Relaxed structures from a DFT study of Y on Al's site next to a vacancy of O in Al2O3 (R-3c)

They can include metastable forms and reference structures, such as a clean host or a free molecule. Learned potentials proposed many of the starting structures, and made any amorphous part.

A periodic cell (Al75O113Y, charge +2), relaxed in HSE06:
189
Lattice="4.7529 10.9763 -4.3267 7.1293 -9.6043 -4.3267 -11.8822 -1.372 -4.3267" pbc="T T T"
O -0.713 -1.49 -11.887
O 1.663 0.109 -11.901
O -0.929 1.354 -11.896
Al 0.019 -0.004 -11.074
Al 0.018 -2.747 -10.58
Al -2.366 1.383 -10.576
Al 2.365 1.39 -10.582
O 0.748 -1.255 -9.755
O 5.597 -1.324 -9.788
O -1.657 -5.37 -9.744
O -3.833 -4.111 -9.703
O 0.924 -4.115 -9.738
O -1.648 -2.865 -9.738
O 3.108 -2.855 -9.739
O -4.023 -1.256 -9.708
O -1.462 0 -9.729
O 3.316 -0.008 -9.731
O -4.011 1.246 -9.715
O 0.727 1.262 -9.737
O 5.463 1.255 -9.694
O -1.645 2.867 -9.741
O 3.1 2.858 -9.73
O -3.824 4.125 -9.744
O 0.922 4.108 -9.729
O -1.628 5.41 -9.731
Al -2.366 -1.387 -8.966
Al -4.772 -5.519 -8.906
Al -0.002 -5.49 -8.899
Al 2.389 -1.381 -8.903
Al -0.007 2.748 -8.894
Al -4.742 2.754 -8.893
Al 4.742 2.76 -8.882
Al -2.245 6.975 -8.921
Al 7.13 -1.369 -8.678
Al -4.764 -8.246 -8.41
Al -2.379 -4.137 -8.398
Al 2.386 -4.134 -8.429
Al -4.744 0.011 -8.409
Al 0.041 0.018 -8.449
Al 4.744 0.044 -8.384
Al 9.546 -0.011 -8.389
Al 2.379 4.136 -8.421
Al -2.385 4.151 -8.431
Al -4.729 8.225 -8.425
O -0.819 -1.413 -7.656
O -0.938 -9.585 -7.567
O -3.12 -8.347 -7.567
O -5.489 -6.769 -7.574
O -0.735 -6.741 -7.571
O -3.306 -5.519 -7.606
O 1.446 -5.482 -7.574
O -5.531 -4.291 -7.634
O -0.731 -4.227 -7.573
O 4.027 -4.237 -7.583
O 1.689 -2.639 -7.584
O 3.867 -1.371 -7.592
O 1.669 -0.112 -7.587
O -0.726 1.461 -7.567
O 4.02 1.499 -7.552
O 8.764 1.454 -7.584
O 6.205 2.746 -7.555
O -3.293 2.761 -7.597
O 1.45 2.755 -7.565
O -5.481 4.002 -7.575
O -0.738 3.981 -7.575
O 4.021 4.014 -7.567
O 8.772 3.99 -7.565
O -7.852 5.602 -7.575
O -3.101 5.602 -7.562
O 1.632 5.631 -7.581
O -5.662 6.858 -7.582
O -3.076 8.131 -7.576
O 6.42 -2.651 -7.54
O -3.097 -2.59 -7.528
O 8.593 -1.358 -7.537
O -3.104 -0.14 -7.461
O 6.388 -0.116 -7.529
O -5.478 1.474 -7.548
O -0.918 6.819 -7.516
O -5.549 -1.33 -7.441
Al -4.828 -2.925 -6.789
Al 0.006 8.191 -6.844
Al -7.133 -6.86 -6.737
Al -2.38 -6.864 -6.737
Al 2.354 -6.857 -6.739
Al 0.088 -2.805 -6.748
Al 4.739 -2.765 -6.739
Al 9.521 -2.752 -6.72
Al -7.171 1.392 -6.737
Al -2.37 1.433 -6.722
Al 2.371 1.38 -6.735
Al 7.13 1.389 -6.722
Al -0.002 5.411 -6.743
Al -4.753 5.484 -6.747
Al 4.773 5.49 -6.74
Al -2.455 9.636 -6.713
Al -2.076 -1.375 -6.434
Al 2.335 -9.541 -6.277
Al -4.74 -5.528 -6.255
Al -7.203 -1.37 -6.3
Al 2.378 -1.365 -6.263
Al -4.762 2.762 -6.251
Al -2.41 6.79 -6.259
Al 2.455 6.853 -6.275
Al -0.021 -5.506 -6.243
Al 4.738 -5.506 -6.246
Al 7.124 -1.376 -6.151
Al 0.014 2.731 -6.248
Al -9.532 2.751 -6.247
Al 4.749 2.754 -6.239
Al 7.152 6.878 -6.243
O -3.999 -4.006 -5.567
O -6.148 -2.614 -5.482
O 0.708 6.9 -5.526
O 0.833 9.512 -5.48
O 3.097 -8.127 -5.398
O 0.912 -6.857 -5.397
O 5.662 -6.877 -5.405
O -1.668 -5.587 -5.409
O 3.095 -5.606 -5.41
O 7.833 -5.605 -5.426
O -8.726 -3.979 -5.421
O 0.721 -4.009 -5.414
O 5.465 -4.01 -5.433
O -1.474 -2.724 -5.413
O 3.291 -2.743 -5.422
O -8.806 -1.479 -5.423
O 0.72 -1.491 -5.43
O 5.477 -1.469 -5.383
O -6.594 0.139 -5.443
O -1.679 0.05 -5.393
O 3.088 0.115 -5.433
O -8.636 1.406 -5.412
O 0.913 1.363 -5.409
O 5.681 1.364 -5.39
O -3.762 1.463 -5.43
O -6.41 2.637 -5.412
O -1.61 2.625 -5.397
O 3.094 2.638 -5.409
O -4.022 4.235 -5.413
O 5.486 4.227 -5.401
O 0.734 4.263 -5.413
O -1.437 5.47 -5.382
O 3.301 5.493 -5.411
O 5.491 6.75 -5.414
O 3.109 8.349 -5.397
Y -4.678 -0.419 -4.889
Al 4.741 -8.237 -4.562
Al -2.486 -4.083 -4.617
Al 2.372 -4.129 -4.566
Al -9.509 0.013 -4.572
Al 4.707 0.015 -4.605
Al -2.385 4.095 -4.563
Al 2.383 4.124 -4.565
Al 4.776 8.225 -4.564
Al 0.009 -0.01 -4.547
Al 2.372 -6.861 -4.085
Al 0.001 -2.758 -4.09
Al 4.715 -2.758 -4.115
Al -7.124 1.386 -4.082
Al -2.391 1.384 -4.057
Al 2.358 1.386 -4.095
Al -0.039 5.437 -4.055
Al 4.759 5.491 -4.09
O 3.827 -4.12 -3.256
O 1.655 -2.856 -3.254
O -3.106 -2.78 -3.258
O 4.028 -1.242 -3.279
O 1.46 0.003 -3.251
O 4.023 1.258 -3.29
O 1.631 2.868 -3.258
O 3.813 4.131 -3.254
O 1.626 5.408 -3.27
O 1.653 -5.374 -3.249
O -0.928 -4.107 -3.248
O -0.694 -1.269 -3.24
O -3.248 -0.017 -3.197
O -0.733 1.242 -3.241
O -5.506 1.261 -3.22
O -3.115 2.855 -3.238
O -0.935 4.088 -3.237
O -5.532 -1.305 -3.104
Al 2.371 -1.377 -2.409
Al -2.297 -1.342 -2.385
Al -0.008 2.729 -2.397
Al 0.022 0 -1.91
O 0.926 -1.382 -1.084
O -1.653 -0.135 -1.06
O 0.718 1.48 -1.078

A periodic cell (Al75O113Y, charge +1, net moment 1 μB), relaxed in HSE06:
189
Lattice="4.7529 10.9763 -4.3267 7.1293 -9.6043 -4.3267 -11.8822 -1.372 -4.3267" pbc="T T T"
O -0.727 -1.488 -11.896
O 1.658 0.098 -11.88
O -0.919 1.373 -11.903
Al -0.001 0.006 -11.061
Al 0.004 -2.732 -10.569
Al -2.373 1.376 -10.584
Al 2.37 1.376 -10.575
O -1.594 -5.303 -9.702
O -3.817 -4.117 -9.746
O 0.924 -4.103 -9.726
O -1.648 -2.836 -9.735
O 3.099 -2.846 -9.742
O -4.024 -1.261 -9.743
O 0.728 -1.251 -9.73
O 5.478 -1.255 -9.742
O -1.453 0.01 -9.734
O 3.297 0.009 -9.732
O -4.024 1.261 -9.735
O 0.728 1.265 -9.725
O 5.479 1.263 -9.74
O -1.646 2.857 -9.727
O 3.101 2.856 -9.728
O -3.829 4.113 -9.728
O 0.922 4.115 -9.725
O -1.643 5.371 -9.733
Al -4.741 -5.482 -8.884
Al 0.038 -5.47 -8.858
Al -2.378 -1.358 -8.901
Al 2.377 -1.363 -8.9
Al 7.122 -1.351 -8.899
Al -4.745 2.741 -8.894
Al -0.001 2.744 -8.9
Al 4.756 2.746 -8.901
Al -2.378 6.857 -8.903
Al -4.752 -8.24 -8.468
Al -2.365 -4.093 -8.388
Al 2.355 -4.091 -8.408
Al -4.749 0.003 -8.42
Al -0.005 0 -8.414
Al 4.756 0.001 -8.42
Al 9.506 0.004 -8.414
Al -2.379 4.116 -8.413
Al 2.378 4.117 -8.412
Al -4.756 8.222 -8.405
O -0.922 -9.599 -7.578
O -3.104 -8.351 -7.572
O -5.463 -6.747 -7.578
O -0.735 -6.746 -7.576
O -3.283 -5.47 -7.557
O 1.452 -5.484 -7.566
O -5.476 -4.227 -7.574
O -0.72 -4.219 -7.551
O 3.958 -4.193 -7.566
O -3.11 -2.626 -7.572
O 1.633 -2.612 -7.571
O 6.398 -2.597 -7.581
O -5.669 -1.374 -7.578
O -0.926 -1.37 -7.575
O 3.826 -1.365 -7.576
O 8.585 -1.38 -7.581
O -3.112 -0.111 -7.584
O 1.639 -0.094 -7.554
O 6.404 -0.1 -7.578
O -5.483 1.484 -7.573
O -0.722 1.487 -7.553
O 4.033 1.487 -7.576
O 8.779 1.483 -7.572
O -3.292 2.743 -7.559
O 6.21 2.747 -7.57
O -5.48 4.002 -7.565
O -0.72 4.004 -7.55
O 4.023 4 -7.56
O 8.775 4.004 -7.561
O -7.866 5.588 -7.567
O -3.106 5.602 -7.576
O -5.681 6.851 -7.568
O -0.928 6.875 -7.587
O -3.108 8.122 -7.573
O 1.454 2.747 -7.546
O 1.635 5.578 -7.542
Al 2.394 1.378 -6.771
Al -0.033 5.517 -6.761
Al -7.116 -6.864 -6.737
Al -2.383 -6.865 -6.73
Al 2.377 -6.858 -6.725
Al -4.757 -2.749 -6.732
Al -0.008 -2.734 -6.722
Al 4.744 -2.745 -6.735
Al 9.507 -2.713 -6.718
Al -7.122 1.354 -6.731
Al -2.381 1.357 -6.734
Al 7.14 1.374 -6.736
Al -4.751 5.491 -6.726
Al 4.764 5.485 -6.735
Al -2.383 9.609 -6.735
Al 2.372 -9.605 -6.252
Al -4.749 -5.491 -6.251
Al -2.39 -1.384 -6.263
Al 2.372 -1.387 -6.262
Al 7.13 -1.368 -6.256
Al -4.759 2.746 -6.25
Al -0.01 2.736 -6.257
Al 4.778 2.741 -6.261
Al -2.391 6.878 -6.264
Al 2.378 6.865 -6.262
Al -0.005 -5.484 -6.233
Al 4.742 -5.481 -6.227
Al -7.131 -1.386 -6.25
Al 7.137 6.855 -6.247
Al -9.387 2.86 -6.114
O -1.453 5.505 -5.451
O 3.102 -8.122 -5.41
O 0.917 -6.858 -5.406
O 5.66 -6.84 -5.389
O -1.652 -5.604 -5.396
O 3.095 -5.599 -5.401
O 7.961 -5.566 -5.367
O -8.777 -4.009 -5.408
O -4.027 -4.009 -5.404
O 0.73 -4.005 -5.398
O 5.483 -3.994 -5.401
O -6.211 -2.75 -5.418
O -1.46 -2.749 -5.411
O 3.297 -2.738 -5.403
O -8.773 -1.493 -5.408
O -4.037 -1.49 -5.415
O 0.729 -1.486 -5.405
O 5.491 -1.49 -5.416
O -6.415 0.111 -5.415
O -1.675 0.093 -5.442
O 3.13 0.096 -5.436
O -8.602 1.366 -5.437
O -3.847 1.367 -5.411
O 5.679 1.369 -5.411
O -6.416 2.636 -5.409
O -1.635 2.636 -5.358
O 3.114 2.62 -5.403
O -4.039 4.233 -5.413
O 5.475 4.225 -5.396
O 3.311 5.505 -5.41
O 0.731 6.73 -5.403
O 5.484 6.744 -5.404
O 3.098 8.331 -5.402
O 0.915 9.598 -5.415
O 0.901 1.401 -5.302
O 0.733 4.132 -5.26
Al 4.758 -8.22 -4.572
Al -2.381 -4.116 -4.573
Al 2.383 -4.114 -4.562
Al -0.055 -0.062 -4.56
Al -9.505 -0.022 -4.55
Al -4.775 -0.016 -4.569
Al 4.801 -0.025 -4.574
Al -2.415 4.158 -4.568
Al 2.461 4.153 -4.61
Al 4.747 8.224 -4.562
Al 2.473 1.252 -4.175
Al 2.382 -6.86 -4.084
Al 0.006 -2.782 -4.08
Al 4.755 -2.754 -4.088
Al -4.758 -2.74 -4.096
Al -2.448 1.345 -4.101
Al -7.125 1.376 -4.077
Al 4.779 5.502 -4.084
Al -0.021 5.557 -4.113
O -5.499 -1.264 -3.255
O 4.025 -1.26 -3.253
O -3.334 -0.028 -3.253
O -0.867 1.037 -3.264
O 4.041 1.249 -3.256
O -1.059 4.329 -3.274
O 1.651 -5.379 -3.239
O -0.93 -4.14 -3.247
O 3.837 -4.12 -3.242
O -3.113 -2.871 -3.244
O 1.656 -2.86 -3.241
O -0.72 -1.341 -3.229
O 1.452 0.023 -3.236
O -5.484 1.264 -3.248
O -3.107 2.859 -3.244
O 3.809 4.104 -3.232
O 1.639 5.282 -3.213
Y 0.199 2.752 -2.804
Al -2.385 -1.384 -2.408
Al 2.38 -1.38 -2.393
Al -0.023 -0.053 -1.887
O 0.926 -1.393 -1.075
O -1.664 -0.133 -1.069
O 0.749 1.416 -1.052

A periodic cell (Al75O113Y), relaxed in HSE06:
189
Lattice="4.7529 10.9763 -4.3267 7.1293 -9.6043 -4.3267 -11.8822 -1.372 -4.3267" pbc="T T T"
O -0.728 -1.48 -11.897
O 1.654 0.104 -11.885
O -0.93 1.383 -11.904
Al -0.004 0.011 -11.066
Al 0 -2.739 -10.576
Al -2.374 1.377 -10.581
Al 2.371 1.374 -10.584
O -1.631 -5.362 -9.727
O -3.83 -4.108 -9.737
O 0.925 -4.114 -9.732
O -1.647 -2.853 -9.737
O 3.101 -2.845 -9.737
O -4.02 -1.259 -9.743
O 0.726 -1.256 -9.731
O 5.477 -1.25 -9.741
O -1.455 0.005 -9.736
O 3.294 0.004 -9.735
O -4.018 1.262 -9.732
O 0.725 1.262 -9.731
O 5.479 1.264 -9.743
O -1.647 2.856 -9.728
O 3.098 2.854 -9.734
O -3.826 4.114 -9.726
O 0.92 4.115 -9.728
O -1.646 5.374 -9.734
Al -4.742 -5.48 -8.886
Al 0.011 -5.489 -8.887
Al -2.374 -1.372 -8.903
Al 2.374 -1.364 -8.895
Al 7.126 -1.357 -8.898
Al -4.744 2.741 -8.891
Al 0 2.745 -8.9
Al 4.747 2.741 -8.9
Al -2.377 6.86 -8.903
Al -4.749 -8.23 -8.478
Al -2.369 -4.115 -8.411
Al 2.357 -4.105 -8.414
Al -4.749 -0.001 -8.42
Al 0 -0.002 -8.417
Al 4.754 0.003 -8.42
Al 9.504 0.003 -8.414
Al -2.374 4.119 -8.41
Al 2.377 4.114 -8.412
Al -4.757 8.233 -8.412
O -0.922 -9.604 -7.572
O -3.106 -8.345 -7.573
O -5.473 -6.745 -7.573
O -0.727 -6.747 -7.569
O -3.29 -5.472 -7.554
O 1.458 -5.49 -7.568
O -5.481 -4.227 -7.572
O -0.721 -4.229 -7.569
O -3.104 -2.636 -7.575
O 1.64 -2.623 -7.572
O 6.384 -2.585 -7.575
O -5.659 -1.381 -7.579
O -0.923 -1.377 -7.58
O 3.825 -1.362 -7.571
O 8.584 -1.373 -7.575
O -3.108 -0.12 -7.586
O 1.643 -0.101 -7.56
O 6.403 -0.097 -7.578
O -5.46 1.486 -7.57
O -0.727 1.485 -7.56
O 4.032 1.48 -7.585
O 8.776 1.486 -7.573
O 1.453 2.741 -7.564
O 6.209 2.743 -7.573
O -5.451 4.011 -7.567
O -0.727 4.001 -7.556
O 4.029 4.002 -7.577
O 8.759 4.006 -7.555
O -7.856 5.606 -7.569
O -3.107 5.607 -7.58
O 1.637 5.583 -7.553
O -5.674 6.86 -7.567
O -0.924 6.867 -7.585
O -3.108 8.125 -7.576
O 3.982 -4.196 -7.546
O -3.273 2.743 -7.548
Al -7.12 -6.864 -6.733
Al -2.383 -6.864 -6.735
Al 2.366 -6.87 -6.724
Al -4.753 -2.751 -6.733
Al -0.005 -2.745 -6.729
Al 4.749 -2.72 -6.724
Al 9.502 -2.747 -6.731
Al -2.375 1.343 -6.744
Al -7.109 1.377 -6.735
Al 2.393 1.38 -6.736
Al 7.135 1.375 -6.733
Al -4.744 5.498 -6.726
Al -0.018 5.498 -6.73
Al 4.751 5.48 -6.724
Al -2.384 9.612 -6.734
Al 2.373 -9.611 -6.253
Al -4.751 -5.493 -6.252
Al -7.128 -1.375 -6.254
Al -2.386 -1.395 -6.266
Al 2.37 -1.372 -6.253
Al 7.134 -1.364 -6.253
Al 0.005 2.736 -6.26
Al 4.772 2.744 -6.262
Al -2.39 6.887 -6.271
Al -0.007 -5.492 -6.246
Al 4.664 -5.429 -6.197
Al -9.451 2.754 -6.223
Al -4.738 2.757 -6.243
Al 2.371 6.851 -6.245
Al 7.133 6.855 -6.241
O -1.668 0.088 -5.451
O -1.473 5.525 -5.453
O 3.096 -8.119 -5.411
O 0.913 -6.865 -5.408
O 5.601 -6.8 -5.368
O -1.654 -5.604 -5.402
O 3.058 -5.589 -5.393
O 7.912 -5.553 -5.369
O -8.778 -4.006 -5.41
O -4.029 -4.01 -5.406
O 0.721 -4.01 -5.402
O 5.475 -3.984 -5.404
O -1.462 -2.759 -5.416
O -6.211 -2.747 -5.416
O 3.292 -2.736 -5.4
O -8.777 -1.485 -5.411
O -4.03 -1.493 -5.414
O 0.725 -1.498 -5.413
O 5.484 -1.478 -5.41
O -6.396 0.108 -5.415
O 3.115 0.107 -5.411
O -8.557 1.372 -5.395
O -3.83 1.367 -5.408
O 0.909 1.38 -5.357
O 5.686 1.372 -5.413
O -6.381 2.634 -5.398
O 3.134 2.624 -5.447
O -4.011 4.238 -5.393
O 5.494 4.229 -5.411
O 3.306 5.489 -5.406
O 0.718 6.741 -5.402
O 5.484 6.75 -5.401
O 3.095 8.332 -5.4
O 0.916 9.601 -5.413
O -1.596 2.643 -5.309
O 0.72 4.182 -5.34
Al 4.745 -8.222 -4.563
Al -2.385 -4.123 -4.565
Al -0.028 -0.056 -4.567
Al -9.516 -0.003 -4.57
Al -4.772 -0.021 -4.569
Al 4.778 -0.004 -4.567
Al 2.438 4.112 -4.565
Al 4.747 8.232 -4.563
Al 2.362 -4.102 -4.549
Al -2.365 4.186 -4.532
Al 2.365 -6.858 -4.076
Al -0.006 -2.781 -4.082
Al -4.756 -2.748 -4.091
Al 4.75 -2.741 -4.078
Al -2.442 1.322 -4.114
Al 2.437 1.328 -4.105
Al -7.132 1.371 -4.086
Al -0.065 5.533 -4.084
Al 4.787 5.508 -4.079
O -5.496 -1.268 -3.253
O -3.332 -0.033 -3.253
O -0.862 1.016 -3.277
O 4.07 1.245 -3.253
O 1.931 2.849 -3.271
O 1.643 -5.375 -3.235
O -0.931 -4.141 -3.243
O 3.832 -4.119 -3.243
O -3.112 -2.871 -3.243
O 1.649 -2.863 -3.242
O -0.724 -1.348 -3.235
O 4.024 -1.262 -3.245
O 1.451 -0.002 -3.244
O -5.48 1.258 -3.249
O -3.073 2.857 -3.224
O 3.909 4.165 -3.228
O 1.636 5.352 -3.235
Y -0.094 2.889 -2.81
Al -2.374 -1.388 -2.407
Al 2.373 -1.374 -2.401
Al -0.005 -0.017 -1.9
O 0.923 -1.385 -1.076
O -1.663 -0.123 -1.073
O 0.722 1.442 -1.048

A periodic cell (Al75O113Y, charge +2), relaxed in DD-r2SCAN (32.2% exact exchange):
189
Lattice="4.7188 10.8976 -4.2966 7.0782 -9.5354 -4.2966 -11.797 -1.3622 -4.2966" pbc="T T T"
O -0.709 -1.478 -11.804
O 1.65 0.108 -11.817
O -0.921 1.346 -11.813
Al 0.018 -0.003 -10.995
Al 0.017 -2.726 -10.506
Al -2.349 1.375 -10.503
Al 2.348 1.381 -10.508
O -1.645 -5.33 -9.675
O 0.917 -4.084 -9.669
O -1.636 -2.842 -9.668
O 3.086 -2.832 -9.67
O 5.559 -1.313 -9.719
O 0.743 -1.245 -9.686
O -1.452 0.002 -9.66
O 3.292 -0.006 -9.663
O 0.722 1.255 -9.668
O -1.632 2.846 -9.673
O 3.078 2.839 -9.661
O -3.797 4.097 -9.675
O 0.915 4.08 -9.66
O -1.616 5.373 -9.663
O -3.806 -4.08 -9.634
O -3.993 -1.246 -9.639
O -3.981 1.24 -9.646
O 5.425 1.248 -9.626
Al -2.349 -1.375 -8.901
Al -2.229 6.925 -8.857
Al -4.738 -5.478 -8.843
Al -0.002 -5.449 -8.834
Al 2.372 -1.369 -8.839
Al -4.708 2.736 -8.829
Al -0.006 2.729 -8.831
Al 4.709 2.741 -8.819
Al 7.079 -1.357 -8.616
Al -4.73 -8.185 -8.352
Al 2.369 -4.102 -8.37
Al -4.71 0.013 -8.352
Al 0.041 0.019 -8.391
Al -2.367 4.122 -8.372
Al 2.362 4.107 -8.362
Al -4.695 8.167 -8.366
Al -2.362 -4.106 -8.339
Al 4.71 0.044 -8.327
Al 9.476 -0.009 -8.331
O -3.282 -5.477 -7.551
O -5.492 -4.26 -7.58
O -0.813 -1.401 -7.601
O -0.931 -9.514 -7.514
O -3.098 -8.285 -7.513
O -5.45 -6.72 -7.521
O -0.73 -6.692 -7.517
O 1.437 -5.44 -7.52
O -0.726 -4.194 -7.519
O 3.998 -4.203 -7.53
O -3.076 -2.57 -7.473
O 1.677 -2.619 -7.53
O 6.374 -2.631 -7.487
O 3.84 -1.36 -7.538
O 8.532 -1.347 -7.484
O 1.657 -0.109 -7.534
O 6.343 -0.113 -7.476
O -0.721 1.45 -7.513
O 8.7 1.445 -7.529
O -5.438 1.464 -7.494
O 3.991 1.488 -7.499
O -3.268 2.743 -7.543
O 1.44 2.736 -7.511
O 6.162 2.728 -7.501
O -5.442 3.976 -7.521
O -0.733 3.954 -7.522
O 3.992 3.988 -7.513
O 8.709 3.964 -7.511
O -7.797 5.563 -7.522
O -3.079 5.563 -7.509
O 1.619 5.592 -7.526
O -5.62 6.81 -7.528
O -0.911 6.772 -7.464
O -3.055 8.074 -7.521
O -5.51 -1.32 -7.392
O -3.083 -0.139 -7.406
Al 0.005 8.134 -6.794
Al -7.082 -6.809 -6.689
Al -2.362 -6.813 -6.689
Al 2.337 -6.806 -6.69
Al -4.795 -2.905 -6.743
Al 0.088 -2.784 -6.699
Al 4.706 -2.743 -6.69
Al 9.453 -2.731 -6.672
Al -7.119 1.383 -6.687
Al -2.354 1.424 -6.673
Al 2.355 1.372 -6.686
Al 7.079 1.38 -6.674
Al -4.719 5.446 -6.698
Al -0.003 5.373 -6.696
Al 4.739 5.452 -6.692
Al -2.437 9.569 -6.666
Al -2.059 -1.365 -6.389
Al -7.153 -1.357 -6.254
Al 2.319 -9.47 -6.235
Al -4.706 -5.488 -6.211
Al -0.02 -5.465 -6.199
Al 4.705 -5.464 -6.203
Al 2.362 -1.354 -6.218
Al -9.462 2.733 -6.204
Al -4.727 2.743 -6.206
Al 0.015 2.713 -6.204
Al 4.715 2.736 -6.195
Al -2.394 6.744 -6.216
Al 2.437 6.803 -6.23
Al 7.1 6.829 -6.199
Al 7.073 -1.365 -6.109
O -3.97 -3.975 -5.526
O 0.702 6.852 -5.485
O 3.076 -8.068 -5.359
O 0.905 -6.806 -5.357
O 5.621 -6.826 -5.367
O 3.074 -5.563 -5.371
O 7.778 -5.562 -5.388
O -1.656 -5.544 -5.37
O -8.662 -3.95 -5.381
O 0.717 -3.979 -5.375
O 5.427 -3.981 -5.394
O -1.463 -2.703 -5.376
O 3.267 -2.722 -5.383
O -6.103 -2.592 -5.442
O -8.743 -1.466 -5.384
O 0.716 -1.478 -5.391
O -1.669 0.049 -5.353
O -6.546 0.137 -5.404
O 3.067 0.114 -5.393
O -8.575 1.397 -5.374
O 0.906 1.354 -5.371
O 5.64 1.356 -5.352
O -3.735 1.456 -5.391
O -6.364 2.621 -5.374
O -1.598 2.609 -5.358
O 3.072 2.621 -5.37
O -3.992 4.206 -5.375
O 0.73 4.233 -5.375
O 5.447 4.197 -5.363
O 3.277 5.454 -5.372
O 5.452 6.704 -5.375
O 3.086 8.289 -5.359
O 0.828 9.444 -5.44
O 5.439 -1.458 -5.344
O -1.427 5.433 -5.345
Y -4.635 -0.432 -4.864
Al -2.467 -4.051 -4.582
Al 4.675 0.016 -4.569
Al 4.708 -8.176 -4.529
Al 2.355 -4.098 -4.532
Al -9.441 0.015 -4.538
Al 0.009 -0.008 -4.513
Al -2.367 4.068 -4.53
Al 2.366 4.096 -4.532
Al 4.741 8.168 -4.531
Al 2.356 -6.811 -4.057
Al 0.002 -2.737 -4.061
Al 4.681 -2.738 -4.086
Al -7.069 1.377 -4.054
Al 2.342 1.377 -4.067
Al 4.725 5.452 -4.061
Al -2.375 1.376 -4.028
Al -0.037 5.401 -4.028
O 4 -1.233 -3.253
O 3.994 1.251 -3.266
O 1.641 -5.335 -3.225
O -0.921 -4.076 -3.224
O 3.8 -4.09 -3.232
O -3.086 -2.757 -3.236
O 1.643 -2.833 -3.23
O -0.689 -1.259 -3.217
O -3.223 -0.014 -3.171
O 1.45 0.004 -3.227
O -0.728 1.236 -3.218
O -5.466 1.256 -3.195
O -3.092 2.837 -3.214
O 1.619 2.848 -3.235
O -0.927 4.061 -3.215
O 3.787 4.103 -3.231
O 1.615 5.371 -3.246
O -5.493 -1.295 -3.081
Al 2.354 -1.367 -2.39
Al -2.279 -1.331 -2.366
Al -0.008 2.711 -2.379
Al 0.022 0.001 -1.896
O 0.919 -1.371 -1.075
O -1.64 -0.132 -1.052
O 0.714 1.471 -1.07
